Relaxed structures from a DFT study of S on Si's site next to interstitial H in Si (Fd-3m)

They can include metastable forms and reference structures, such as a clean host or a free molecule. Learned potentials proposed many of the starting structures, and made any amorphous part.

A periodic cell (HSSi255, charge +1), relaxed in HSE06:
257
Lattice="-10.8781 10.8781 10.8781 10.8781 -10.8781 10.8781 10.8781 10.8781 -10.8781" pbc="T T T"
Si 9.56 9.496 -9.477
Si 10.917 8.155 -8.12
Si 9.526 6.797 -6.792
Si 6.802 9.522 -6.79
Si 9.513 12.233 -6.8
Si 5.442 5.439 -5.438
Si 10.881 5.433 -5.433
Si 8.161 8.155 -5.437
Si 5.435 10.881 -5.437
Si 10.876 10.875 -5.439
Si 8.155 13.596 -5.438
Si 4.081 4.081 -4.08
Si 14.959 4.083 -4.077
Si 6.803 6.796 -4.078
Si 12.239 6.798 -4.077
Si 4.076 9.523 -4.078
Si 9.518 9.517 -4.078
Si 6.797 12.238 -4.078
Si 4.078 14.959 -4.077
Si 5.439 2.72 -2.721
Si 16.32 2.729 -2.716
Si 8.165 5.433 -2.719
Si 13.598 5.44 -2.716
Si 2.735 5.455 -2.722
Si 5.446 8.166 -2.721
Si 10.878 8.158 -2.719
Si 8.161 10.881 -2.721
Si 5.438 13.598 -2.719
Si 2.721 16.317 -2.716
Si 4.08 1.36 -1.362
Si 9.517 1.36 -1.36
Si 14.948 1.376 -1.363
Si 1.384 4.104 -1.358
Si 6.8 4.078 -1.362
Si 12.236 4.085 -1.356
Si 4.09 6.809 -1.362
Si 9.518 6.799 -1.361
Si 6.803 9.523 -1.361
Si 12.236 9.516 -1.358
Si 4.079 12.238 -1.361
Si 1.365 14.956 -1.356
Si 6.796 14.956 -1.358
Si 5.437 0.003 0.003
Si 10.872 0.006 0.005
Si 2.72 2.718 -0.003
Si 8.158 2.721 0.001
Si 13.59 2.729 0.006
Si 19.032 2.718 -0.004
Si 5.439 5.438 -0.005
Si 10.874 5.443 0.003
Si 2.718 8.159 -0.005
Si 8.159 8.16 -0.003
Si 13.591 8.159 0.007
Si 0.001 10.878 0.001
Si 5.44 10.879 -0.003
Si 2.723 13.594 0.003
Si 0.009 16.31 0.006
Si 5.439 16.311 0.007
Si 16.252 0.064 0.064
Si 4.08 -1.362 1.36
Si 9.517 -1.36 1.359
Si 14.948 -1.363 1.376
Si 1.358 1.355 1.355
Si 6.8 1.36 1.36
Si 12.236 1.362 1.362
Si 17.654 1.401 1.401
Si 4.081 4.075 1.353
Si 9.518 4.079 1.36
Si 14.956 4.086 1.368
Si 1.355 6.801 1.353
Si 6.8 6.797 1.353
Si 12.225 6.802 1.371
Si -1.359 9.52 1.36
Si 4.077 9.52 1.353
Si 9.518 9.518 1.359
Si 1.36 12.238 1.36
Si 6.798 12.238 1.359
Si 4.083 14.945 1.371
Si -1.358 14.956 1.362
Si 1.366 17.675 1.368
Si 5.439 -2.72 2.72
Si 16.32 -2.716 2.729
Si 2.72 -0.003 2.717
Si 8.158 0.001 2.721
Si 13.59 0.006 2.729
Si 19.032 -0.004 2.718
Si -0.008 2.712 2.712
Si 5.436 2.718 2.718
Si 10.876 2.722 2.722
Si 2.706 5.426 2.702
Si 8.155 5.44 2.717
Si 13.591 5.445 2.722
Si -0.002 8.156 2.718
Si 5.435 8.155 2.706
Si 10.863 8.165 2.735
Si -2.719 10.878 2.721
Si 2.72 10.875 2.717
Si 8.164 10.884 2.714
Si 0.002 13.596 2.722
Si 5.445 13.583 2.735
Si -2.714 16.31 2.729
Si 2.725 16.311 2.723
Si 16.313 2.758 2.758
Si 4.068 6.788 4.049
Si 4.081 -4.08 4.081
Si 14.959 -4.077 4.083
Si 1.384 -1.358 4.104
Si 6.8 -1.362 4.078
Si 12.236 -1.356 4.085
Si 4.081 1.353 4.075
Si 9.518 1.36 4.079
Si 14.955 1.368 4.086
Si -4.078 4.104 4.104
Si 1.351 4.071 4.071
Si 6.805 4.073 4.073
Si 12.234 4.082 4.082
Si -1.367 6.801 4.075
Si 9.498 6.793 4.097
Si 1.354 9.525 4.073
Si 6.796 9.516 4.06
Si -1.36 12.238 4.079
Si 4.073 12.218 4.097
Si -4.076 14.956 4.085
Si 1.362 14.954 4.082
Si 5.442 -5.438 5.439
Si 10.881 -5.433 5.433
Si 8.165 -2.719 5.432
Si 13.598 -2.716 5.44
Si 5.439 -0.005 5.438
Si 10.874 0.003 5.443
Si 2.706 2.702 5.426
Si 8.155 2.717 5.44
Si 13.591 2.723 5.445
Si -0.018 5.426 5.426
Si 5.399 5.413 5.413
Si 10.876 5.444 5.444
Si 2.693 8.119 5.413
Si -2.725 8.159 5.438
Si -0.003 10.875 5.44
Si -2.717 13.594 5.443
Si 2.724 13.596 5.444
Si 2.735 -2.722 5.455
Si -5.442 5.455 5.455
Si 8.133 8.18 5.453
Si 5.461 10.853 5.453
Si 9.526 -6.792 6.797
Si 6.803 -4.078 6.796
Si 12.239 -4.077 6.798
Si 4.09 -1.362 6.809
Si 9.518 -1.361 6.799
Si 1.355 1.353 6.801
Si 6.8 1.353 6.797
Si 12.225 1.371 6.802
Si 4.068 4.049 6.788
Si -1.367 4.075 6.801
Si 9.498 4.097 6.792
Si -4.082 6.81 6.809
Si 1.329 6.788 6.788
Si 6.756 6.765 6.765
Si 12.241 6.801 6.801
Si -6.798 9.523 6.796
Si -1.367 9.52 6.797
Si 4.046 9.476 6.765
Si 9.534 9.515 6.79
Si -4.08 12.238 6.799
Si 1.377 12.218 6.792
Si 6.796 12.254 6.79
Si -1.349 14.945 6.802
Si 2.693 5.413 8.119
S 5.35 8.07 8.07
Si 8.223 10.942 8.094
Si 10.916 -8.12 8.155
Si 8.161 -5.437 8.155
Si 5.446 -2.722 8.166
Si 10.878 -2.719 8.158
Si 2.718 -0.005 8.159
Si 8.159 -0.003 8.16
Si 13.591 0.007 8.159
Si -0.002 2.718 8.156
Si 5.435 2.706 8.155
Si 10.863 2.735 8.165
Si -2.725 5.438 8.159
Si 8.133 5.453 8.18
Si -5.441 8.166 8.166
Si -0.014 8.155 8.155
Si 10.887 8.162 8.162
Si -8.157 10.88 8.155
Si -2.723 10.879 8.16
Si 2.733 10.853 8.18
Si 0.016 13.583 8.165
Si 9.559 -9.477 9.496
Si 6.803 -6.791 9.522
Si 4.076 -4.078 9.523
Si 9.518 -4.078 9.516
Si 6.803 -1.361 9.523
Si 12.236 -1.358 9.516
Si -1.359 1.36 9.52
Si 4.077 1.353 9.519
Si 9.518 1.359 9.518
Si 1.354 4.074 9.524
Si 6.796 4.06 9.516
Si -6.797 6.796 9.523
Si -1.367 6.797 9.52
Si 4.046 6.766 9.475
Si 9.534 6.79 9.515
Si -9.51 9.522 9.522
Si -4.081 9.523 9.523
Si 1.34 9.516 9.516
Si 7.234 9.954 9.954
H 8.11 10.832 10.83
Si 5.435 -5.437 10.88
Si 10.876 -5.439 10.875
Si 8.161 -2.721 10.881
Si 0.001 0.001 10.878
Si 5.44 -0.003 10.879
Si -2.719 2.721 10.878
Si 2.72 2.717 10.875
Si 8.164 2.714 10.884
Si -0.003 5.44 10.875
Si 5.461 5.453 10.853
Si 8.223 8.094 10.943
Si -8.157 8.155 10.88
Si -2.723 8.16 10.879
Si 2.733 8.18 10.853
Si 10.876 10.874 10.874
Si 9.513 -6.8 12.233
Si 6.797 -4.078 12.238
Si 4.079 -1.36 12.237
Si 1.36 1.36 12.238
Si 6.798 1.359 12.238
Si -1.36 4.079 12.238
Si 4.073 4.097 12.218
Si -4.08 6.799 12.237
Si 1.377 6.793 12.218
Si 6.795 6.79 12.254
Si 8.155 -5.438 13.596
Si 5.438 -2.719 13.598
Si 2.723 0.003 13.594
Si 0.002 2.722 13.596
Si 5.445 2.735 13.583
Si -2.717 5.443 13.594
Si 2.724 5.444 13.596
Si 0.015 8.165 13.583
Si 4.083 1.371 14.945
Si -1.349 6.802 14.945
Si 4.078 -4.077 14.959
Si 1.365 -1.356 14.956
Si 6.796 -1.358 14.956
Si -1.358 1.362 14.956
Si -4.076 4.085 14.956
Si 1.362 4.082 14.954
Si 2.721 -2.716 16.317
Si 0.009 0.006 16.31
Si 5.439 0.007 16.311
Si -2.714 2.729 16.31
Si 2.725 2.722 16.311
Si 1.366 1.368 17.675

A periodic cell (HSSi255, charge +1), relaxed in DD-r2SCAN (8.5% exact exchange):
257
Lattice="-10.8755 10.8755 10.8755 10.8755 -10.8755 10.8755 10.8755 10.8755 -10.8755" pbc="T T T"
Si 9.556 9.492 -9.475
Si 10.913 8.152 -8.119
Si 9.522 6.795 -6.791
Si 6.799 9.519 -6.79
Si 9.51 12.23 -6.799
Si 5.439 5.438 -5.437
Si 10.877 5.431 -5.433
Si 8.157 8.153 -5.436
Si 10.872 10.872 -5.438
Si 8.152 13.592 -5.438
Si 4.079 4.08 -4.08
Si 14.954 4.081 -4.077
Si 6.8 6.794 -4.077
Si 12.235 6.796 -4.077
Si 9.515 9.514 -4.078
Si 6.794 12.235 -4.078
Si 4.076 14.955 -4.077
Si 5.437 2.719 -2.72
Si 16.315 2.727 -2.717
Si 8.162 5.431 -2.719
Si 13.593 5.439 -2.716
Si 2.733 5.453 -2.722
Si 5.443 8.163 -2.721
Si 10.874 8.155 -2.719
Si 8.158 10.878 -2.721
Si 5.435 13.594 -2.719
Si 2.719 16.313 -2.716
Si 9.514 1.359 -1.36
Si 14.943 1.375 -1.363
Si 1.383 4.102 -1.358
Si 6.797 4.077 -1.362
Si 12.232 4.083 -1.356
Si 4.087 6.807 -1.362
Si 9.514 6.797 -1.361
Si 14.95 6.798 -1.355
Si 6.8 9.52 -1.361
Si 12.232 9.514 -1.358
Si 4.077 12.234 -1.361
Si 1.363 14.952 -1.356
Si 6.794 14.952 -1.358
Si 4.079 17.67 -1.355
Si 5.435 0.002 0.002
Si 10.869 0.005 0.005
Si 2.718 2.717 -0.004
Si 8.155 2.719 0
Si 13.586 2.727 0.005
Si 19.026 2.717 -0.005
Si 5.437 5.437 -0.005
Si 10.87 5.441 0.002
Si 16.308 5.44 0.002
Si 2.717 8.157 -0.005
Si 8.156 8.158 -0.003
Si 13.587 8.156 0.006
Si 0 10.875 0
Si 5.438 10.876 -0.003
Si 2.722 13.59 0.002
Si 0.008 16.306 0.005
Si 5.437 16.306 0.006
Si 2.72 19.028 0.002
Si 16.247 0.063 0.063
Si 9.514 -1.36 1.358
Si 14.943 -1.363 1.375
Si 1.357 1.354 1.354
Si 6.798 1.359 1.359
Si 12.232 1.361 1.361
Si 17.648 1.401 1.401
Si 4.079 4.074 1.352
Si 9.515 4.078 1.359
Si 14.951 4.085 1.367
Si 1.354 6.799 1.352
Si 6.797 6.795 1.352
Si 12.221 6.8 1.37
Si -1.36 9.517 1.359
Si 4.075 9.517 1.352
Si 9.514 9.515 1.358
Si 1.358 12.235 1.359
Si 6.796 12.234 1.358
Si 4.08 14.941 1.37
Si -1.358 14.952 1.361
Si 1.365 17.67 1.367
Si 5.437 -2.72 2.719
Si 16.315 -2.717 2.727
Si 2.718 -0.003 2.717
Si 8.155 0 2.719
Si 13.586 0.005 2.727
Si 19.026 -0.005 2.717
Si -0.009 2.711 2.711
Si 5.433 2.717 2.717
Si 10.872 2.721 2.721
Si 2.705 5.424 2.702
Si 8.152 5.438 2.716
Si 13.587 5.443 2.721
Si -0.003 8.153 2.717
Si 5.433 8.153 2.705
Si 10.86 8.162 2.733
Si -2.72 10.875 2.719
Si 2.718 10.872 2.716
Si 8.161 10.88 2.713
Si 0.001 13.592 2.721
Si 5.443 13.58 2.733
Si -2.715 16.306 2.727
Si 2.723 16.306 2.721
Si 16.307 2.757 2.757
Si 4.067 6.786 4.048
Si 4.079 -4.08 4.08
Si 14.954 -4.077 4.081
Si 1.383 -1.358 4.102
Si 6.797 -1.362 4.076
Si 12.232 -1.356 4.083
Si 4.079 1.352 4.073
Si 9.515 1.359 4.078
Si 14.95 1.367 4.085
Si -4.078 4.102 4.102
Si 1.35 4.07 4.069
Si 6.802 4.072 4.071
Si 12.23 4.08 4.08
Si -1.368 6.799 4.074
Si 9.495 6.79 4.095
Si 1.352 9.522 4.071
Si 6.794 9.513 4.058
Si -1.361 12.235 4.078
Si 4.07 12.215 4.095
Si -4.076 14.952 4.083
Si 1.36 14.95 4.08
Si 5.439 -5.437 5.437
Si 10.877 -5.432 5.431
Si 8.162 -2.719 5.431
Si 13.593 -2.716 5.438
Si 5.437 -0.005 5.436
Si 10.87 0.002 5.441
Si 16.308 0.002 5.44
Si 2.705 2.702 5.424
Si 8.152 2.716 5.438
Si 13.586 2.721 5.443
Si -0.018 5.425 5.424
Si 5.398 5.411 5.411
Si 10.872 5.442 5.442
Si 2.691 8.118 5.411
Si -2.725 8.157 5.436
Si -0.004 10.872 5.438
Si -2.718 13.59 5.441
Si 2.722 13.592 5.442
Si 2.733 -2.721 5.452
Si -5.441 5.453 5.453
Si 8.131 8.177 5.451
Si 5.458 10.85 5.451
Si 9.522 -6.791 6.795
Si 6.8 -4.077 6.794
Si 12.235 -4.076 6.796
Si 4.087 -1.362 6.807
Si 9.514 -1.361 6.797
Si 14.95 -1.355 6.798
Si 1.354 1.352 6.798
Si 6.797 1.352 6.795
Si 12.221 1.37 6.8
Si 4.067 4.049 6.786
Si -1.368 4.074 6.798
Si 9.495 4.095 6.79
Si -4.082 6.807 6.807
Si 1.329 6.786 6.786
Si 6.757 6.762 6.761
Si 12.237 6.799 6.798
Si -1.368 9.517 6.795
Si 4.042 9.476 6.762
Si 9.53 9.513 6.787
Si -4.081 12.234 6.797
Si 1.375 12.215 6.79
Si 6.793 12.25 6.787
Si -1.35 14.941 6.8
Si 2.691 5.411 8.118
S 5.347 8.067 8.067
Si 8.218 10.938 8.091
Si 10.913 -8.118 8.151
Si 8.157 -5.436 8.153
Si 5.443 -2.721 8.163
Si 10.874 -2.719 8.155
Si 2.717 -0.005 8.157
Si 8.156 -0.003 8.158
Si 13.587 0.006 8.156
Si -0.003 2.717 8.153
Si 5.433 2.705 8.152
Si 10.86 2.734 8.162
Si -2.725 5.437 8.157
Si 8.131 5.451 8.177
Si -5.441 8.163 8.163
Si -0.015 8.153 8.152
Si 10.883 8.159 8.159
Si -2.723 10.876 8.158
Si 2.731 10.85 8.177
Si 0.014 13.58 8.162
Si 9.557 -9.475 9.492
Si 6.799 -6.79 9.519
Si 9.515 -4.078 9.514
Si 6.8 -1.361 9.52
Si 12.232 -1.358 9.513
Si -1.36 1.359 9.517
Si 4.075 1.352 9.517
Si 9.514 1.358 9.515
Si 1.352 4.072 9.522
Si 6.794 4.059 9.513
Si -1.368 6.795 9.517
Si 4.042 6.762 9.476
Si 9.53 6.788 9.512
Si -9.509 9.519 9.519
Si -4.081 9.52 9.52
Si 1.339 9.513 9.513
Si -6.797 12.235 9.514
Si 7.221 9.942 9.941
H 8.092 10.813 10.812
Si 10.872 -5.438 10.872
Si 8.158 -2.721 10.878
Si 0 0 10.874
Si 5.438 -0.003 10.876
Si -2.72 2.719 10.874
Si 2.718 2.716 10.872
Si 8.16 2.713 10.88
Si -0.004 5.438 10.872
Si 5.458 5.451 10.85
Si 8.218 8.091 10.938
Si -2.723 8.158 10.876
Si 2.731 8.177 10.85
Si 10.873 10.871 10.871
Si 9.51 -6.798 12.23
Si 6.794 -4.078 12.235
Si 4.077 -1.361 12.234
Si 1.358 1.359 12.234
Si 6.796 1.358 12.234
Si -1.361 4.078 12.234
Si 4.07 4.095 12.215
Si -4.081 6.797 12.234
Si 1.375 6.79 12.215
Si 6.793 6.788 12.25
Si -6.798 9.514 12.235
Si 8.152 -5.438 13.592
Si 5.435 -2.719 13.594
Si 2.722 0.002 13.59
Si 0.001 2.721 13.592
Si 5.443 2.734 13.58
Si -2.718 5.441 13.59
Si 2.722 5.442 13.592
Si 0.014 8.162 13.58
Si 4.08 1.37 14.941
Si -1.35 6.8 14.941
Si 4.076 -4.076 14.955
Si 1.363 -1.356 14.952
Si 6.794 -1.358 14.952
Si -1.358 1.361 14.952
Si -4.076 4.083 14.952
Si 1.36 4.08 14.95
Si 2.719 -2.716 16.313
Si 0.008 0.005 16.305
Si 5.437 0.006 16.306
Si -2.715 2.727 16.305
Si 2.723 2.721 16.306
Si 4.079 -1.355 17.669
Si 1.365 1.367 17.67
Si 2.72 0.002 19.028

A periodic cell (HSSi255, charge +1), relaxed in r2SCAN:
257
Lattice="-10.8885 10.8885 10.8885 10.8885 -10.8885 10.8885 10.8885 10.8885 -10.8885" pbc="T T T"
Si 9.568 9.504 -9.486
Si 10.926 8.161 -8.128
Si 9.534 6.803 -6.799
Si 6.808 9.531 -6.798
Si 9.521 12.244 -6.806
Si 5.446 5.444 -5.444
Si 10.89 5.437 -5.439
Si 8.167 8.163 -5.442
Si 10.885 10.885 -5.444
Si 8.162 13.608 -5.444
Si 4.084 4.085 -4.085
Si 14.972 4.086 -4.082
Si 6.809 6.802 -4.082
Si 12.25 6.804 -4.081
Si 9.526 9.525 -4.083
Si 6.802 12.25 -4.083
Si 4.081 14.973 -4.081
Si 5.443 2.722 -2.724
Si 16.334 2.73 -2.72
Si 8.171 5.437 -2.722
Si 13.61 5.445 -2.72
Si 2.736 5.459 -2.725
Si 5.45 8.173 -2.725
Si 10.887 8.165 -2.722
Si 8.168 10.891 -2.724
Si 5.442 13.61 -2.722
Si 2.722 16.333 -2.72
Si 9.525 1.36 -1.362
Si 14.961 1.376 -1.365
Si 1.384 4.107 -1.36
Si 6.806 4.081 -1.364
Si 12.247 4.088 -1.358
Si 4.092 6.815 -1.364
Si 9.526 6.805 -1.362
Si 14.968 6.807 -1.357
Si 6.809 9.532 -1.363
Si 12.247 9.525 -1.36
Si 4.082 12.249 -1.362
Si 1.365 14.97 -1.358
Si 6.802 14.97 -1.36
Si 4.083 17.691 -1.357
Si 5.441 0.002 0.002
Si 10.882 0.005 0.005
Si 2.721 2.72 -0.004
Si 8.165 2.723 0
Si 13.602 2.731 0.005
Si 19.049 2.721 -0.005
Si 5.443 5.443 -0.006
Si 10.883 5.448 0.002
Si 16.328 5.446 0.002
Si 2.72 8.166 -0.005
Si 8.166 8.167 -0.003
Si 13.603 8.166 0.006
Si -0.001 10.888 0
Si 5.444 10.889 -0.003
Si 2.725 13.606 0.002
Si 0.008 16.325 0.005
Si 5.443 16.326 0.006
Si 2.723 19.051 0.002
Si 16.266 0.063 0.062
Si 9.525 -1.362 1.36
Si 14.961 -1.364 1.376
Si 1.359 1.356 1.356
Si 6.806 1.361 1.361
Si 12.247 1.363 1.363
Si 17.669 1.402 1.402
Si 4.084 4.079 1.353
Si 9.526 4.083 1.36
Si 14.968 4.09 1.368
Si 1.356 6.807 1.354
Si 6.805 6.803 1.353
Si 12.236 6.808 1.372
Si -1.362 9.529 1.361
Si 4.08 9.528 1.353
Si 9.525 9.527 1.36
Si 1.36 12.249 1.36
Si 6.804 12.249 1.36
Si -1.36 14.97 1.363
Si 4.085 14.959 1.371
Si 1.367 17.691 1.368
Si 5.443 -2.724 2.722
Si 16.334 -2.72 2.73
Si 2.721 -0.003 2.72
Si 8.165 0 2.722
Si 13.602 0.005 2.73
Si 19.049 -0.005 2.721
Si -0.009 2.714 2.714
Si 5.44 2.72 2.72
Si 10.885 2.724 2.724
Si 2.708 5.431 2.705
Si 8.162 5.445 2.719
Si 13.603 5.449 2.724
Si -0.003 8.163 2.72
Si 5.439 8.162 2.708
Si 10.873 8.172 2.737
Si -2.723 10.888 2.722
Si 2.721 10.885 2.719
Si 8.17 10.893 2.716
Si 0.001 13.608 2.724
Si 5.449 13.596 2.737
Si -2.718 16.325 2.731
Si 2.726 16.326 2.725
Si 16.327 2.76 2.76
Si 4.084 -4.084 4.084
Si 14.972 -4.082 4.086
Si 1.384 -1.36 4.107
Si 6.806 -1.364 4.081
Si 12.247 -1.358 4.088
Si 4.084 1.354 4.078
Si 9.526 1.361 4.082
Si 14.969 1.368 4.089
Si -4.083 4.107 4.107
Si 1.351 4.074 4.074
Si 6.81 4.076 4.076
Si 12.245 4.085 4.085
Si -1.369 6.807 4.078
Si 4.072 6.795 4.053
Si 9.507 6.798 4.099
Si 1.353 9.533 4.076
Si 6.802 9.525 4.063
Si -1.363 12.249 4.082
Si 4.075 12.23 4.099
Si -4.081 14.97 4.088
Si 1.362 14.968 4.085
Si 5.446 -5.443 5.444
Si 10.89 -5.439 5.437
Si 8.171 -2.722 5.437
Si 13.61 -2.719 5.445
Si 5.443 -0.005 5.443
Si 10.883 0.002 5.448
Si 16.328 0.002 5.446
Si 2.708 2.705 5.431
Si 8.162 2.719 5.444
Si 13.603 2.725 5.449
Si -0.018 5.431 5.431
Si 5.405 5.418 5.417
Si 10.885 5.449 5.449
Si 2.695 8.128 5.417
Si -2.728 8.167 5.443
Si -0.004 10.885 5.444
Si -2.721 13.606 5.448
Si 2.726 13.608 5.449
Si 2.736 -2.725 5.459
Si -5.448 5.459 5.459
Si 8.141 8.187 5.457
Si 5.464 10.864 5.457
Si 9.534 -6.799 6.803
Si 6.809 -4.082 6.802
Si 12.25 -4.081 6.804
Si 4.092 -1.364 6.815
Si 9.526 -1.362 6.805
Si 14.968 -1.357 6.806
Si 1.356 1.354 6.807
Si 6.805 1.354 6.803
Si 12.236 1.372 6.808
Si -1.369 4.079 6.807
Si 4.072 4.054 6.794
Si 9.507 4.099 6.798
Si -4.087 6.815 6.815
Si 1.33 6.795 6.794
Si 6.766 6.769 6.769
Si 12.251 6.807 6.807
Si -1.37 9.528 6.803
Si 4.046 9.489 6.769
Si 9.542 9.524 6.795
Si -4.085 12.249 6.805
Si 1.376 12.23 6.798
Si 6.801 12.265 6.795
Si -1.352 14.959 6.808
Si 2.695 5.418 8.128
S 5.355 8.079 8.078
Si 8.228 10.951 8.101
Si 10.926 -8.128 8.161
Si 8.167 -5.442 8.162
Si 5.45 -2.724 8.173
Si 10.887 -2.722 8.165
Si 2.72 -0.005 8.166
Si 8.166 -0.003 8.167
Si 13.603 0.006 8.166
Si -0.003 2.72 8.163
Si 5.439 2.708 8.162
Si 10.873 2.737 8.172
Si -2.728 5.443 8.166
Si 8.141 5.457 8.187
Si -5.448 8.173 8.173
Si -0.015 8.162 8.162
Si 10.895 8.169 8.169
Si -2.726 10.889 8.167
Si 2.734 10.864 8.187
Si 0.014 13.596 8.172
Si 9.568 -9.486 9.504
Si 6.807 -6.797 9.53
Si 9.526 -4.083 9.525
Si 6.809 -1.363 9.531
Si 12.247 -1.36 9.525
Si -1.362 1.361 9.529
Si 4.08 1.354 9.528
Si 9.525 1.36 9.527
Si 1.353 4.076 9.533
Si 6.801 4.064 9.524
Si -1.369 6.803 9.528
Si 4.046 6.769 9.489
Si 9.542 6.795 9.524
Si -9.521 9.531 9.53
Si -4.086 9.532 9.531
Si 1.341 9.525 9.524
Si -6.806 12.25 9.525
Si 7.228 9.951 9.951
H 8.102 10.823 10.825
Si 10.885 -5.444 10.885
Si 8.168 -2.724 10.891
Si -0.001 0 10.888
Si 5.444 -0.003 10.889
Si -2.723 2.723 10.888
Si 2.721 2.719 10.885
Si 8.17 2.717 10.893
Si -0.004 5.445 10.885
Si 5.464 5.457 10.863
Si -2.726 8.168 10.889
Si 2.734 8.187 10.863
Si 10.886 10.884 10.884
Si 8.228 8.1 10.951
Si 9.521 -6.806 12.244
Si 6.802 -4.082 12.249
Si 4.082 -1.362 12.249
Si 1.36 1.361 12.249
Si 6.804 1.36 12.248
Si -1.362 4.083 12.249
Si 4.075 4.099 12.23
Si -4.085 6.805 12.248
Si 1.376 6.798 12.23
Si -6.806 9.525 12.249
Si 6.801 6.795 12.265
Si 8.162 -5.444 13.608
Si 5.442 -2.722 13.61
Si 2.725 0.002 13.606
Si 0.001 2.724 13.608
Si 5.449 2.737 13.596
Si -2.721 5.448 13.606
Si 2.726 5.449 13.608
Si 0.014 8.172 13.596
Si 4.081 -4.081 14.973
Si 1.365 -1.357 14.97
Si 6.802 -1.36 14.97
Si -1.36 1.363 14.97
Si 4.085 1.372 14.959
Si -4.081 4.088 14.97
Si 1.362 4.085 14.968
Si -1.351 6.808 14.959
Si 2.722 -2.719 16.333
Si 0.008 0.005 16.325
Si 5.443 0.006 16.326
Si -2.718 2.731 16.325
Si 2.726 2.725 16.326
Si 4.083 -1.357 17.691
Si 1.366 1.368 17.691
Si 2.723 0.002 19.051
